Calculated properties

compound & symmetry & functional & net magnetic moment μ [μB per atom] \\
\hline
MnFe5Ga4 & P4/mmm & hybrid DFT (HSE06) & 1.4 \\
Ta$_7$Co & I4/mmm, No. 139 & DFT (LDA) & 0.0 \\